{"compound": "hexagonal CuMgP", "space_group": "P63/mmc, hexagonal", "method": "r²SCAN+D3(BJ)", "density of states within about 0.4 eV of the Fermi level [states/eV per atom]": 0.085}
{"compound": "tetragonal Nb2HfN (100)", "space_group": "P4/nmm, tetragonal", "system": "4.9 Å thick film", "method": "r2SCAN", "work function [eV]": 3.50}
{"compound": "trigonal Ce2N2Se (11-20)", "space_group": "P-3m1, trigonal", "system": "7.8 Å thick film", "method": "r2SCAN", "surface energy [J/m2]": 1.04}
{"compound": "orthorhombic Ga2Ca2O5", "space_group": "Ima2, orthorhombic", "system": "S-on-O substitution (S_O) (6-fold site), 1/20 substitution", "method": "HSE06", "substitution energy [eV]": 3.89}
{"compound": "trigonal Ba2SH2", "space_group": "P-3m1, trigonal", "method": "PET-OMAD-S (machine-learned potential)", "remark": "without LO-TO splitting", "top optical phonon [cm-1]": 721}
{"compound": "CrB-type MnB", "method": "HSE06", "density of states within about 0.4 eV of the Fermi level [states/eV per atom]": 0.265, "spin polarisation near the Fermi level [%]": -23.13, "largest spin moment on one atom [μB]": 3.197}
{"compound": "tetragonal Ir4NbMg3", "space_group": "P4/mmm, tetragonal", "system": "Pb-on-Mg substitution (Pb_Mg) (site 3 of 3), 1/12 substitution", "method": "HISS", "density of states within about 0.4 eV of the Fermi level [states/eV per atom]": 0.133}
{"compound": "monoclinic CuAl2 (010)", "space_group": "P21/m, monoclinic", "system": "7.0 Å thick film", "method": "EAM (force field)", "surface energy [J/m2]": 1.28}